Simulation summary

At the HSE06 level, P substituting for N in beta-TaNO in P21/c (12.5% P) shows a cell length a of 5.060 Å, a cell length b of 5.110 Å, a lattice constant c of 5.308 Å, a mean distance between the dopant and its 4 nearest neighbours of 2.355 Å and a change in average atomic volume of 5.829 %.
According to HSE06, a (0 0 1)-oriented Ti₂V₂C₃ surface in C2/m, no. 12 (slab thickness = 14.8 Å) has a calculated band gap of 0.0 eV.
According to SevenNet-l3i5 (machine-learned potential), Mg₂PdAu₈ in C2/m, no. 12 has an average volume per atom of 18 A^3/atom.
According to TASK, a (10-10)-oriented HfMoSi surface in P-62m, no. 189 (slab thickness = 12.1 Å) has a mean density of states in a window of roughly ±0.2 eV centred on EF of 0.645 states/eV per atom.
According to HSE06, a (1 1 0)-oriented Y₈FeGa₂ surface in C2/m, no. 12 (slab thickness = 9.5 Å) has a workfunction of 3.1 eV.
According to AM05, Bi substituting for S in GeS2 in I-42d (1 in 20) (remark: doubtful: it includes the strain energy of another functional's geometry) has a substitution energy E_sub of 1.3 eV.
At the rev-vdW-DF2 level, a neutral Ru-on-Nb antisite (Ru_{Nb}) in TiNb₂Ru₆Al₃ in I4/mmm, no. 139 (24 atoms per supercell) shows a mean density of states in a window of roughly ±0.4 eV centred on EF of 0.518 states/eV per atom.
According to r2SCAN, a (1 0 1)-oriented SrRh₂As₂ surface in I4/mmm, no. 139 (slab thickness = 15.2 Å) has an avg. NN distance rNN of 2.567 Å, a slab thickness between the outermost nuclei of 14.37 Å and a min. internuclear distance of 2.340 Å.
At the PBEsol level, Ga₂GeSe in I-42d, no. 122 (remark: doubtful) shows a directional harmonic mean hole mass ⟨1/mh*⟩⁻¹ of 0.063 m_e.
At the LDA level, a (1 0 0)-oriented HfFe₄Ge₆ surface in I-42m, no. 121 (slab thickness = 9.1 Å) (remark: doubtful: it includes the strain energy of another functional's geometry) shows a surface energy σ of 2.4 J/m^2.
According to optPBE-vdW, a neutral interstitial O atom (Oᵢ) in Rh₉Co₂Zn in P4/mmm, no. 123 (48 atoms per supercell) has a mean density of states in a window of roughly ±0.4 eV centred on EF of 1.281 states/eV per atom, a near-EF spin polarization of -6.16 % and a maximum local spin moment of 1.817 μB.
At the TASK level, Sn replacing In (Sn_{In}) (site 1 of 2) in a sheet of indium(III) telluride (1-in-14 replacement) shows a calculated largest energy gap near the Fermi level of 0.651 eV and a calculated occupied-unoccupied gap of 0.000 eV.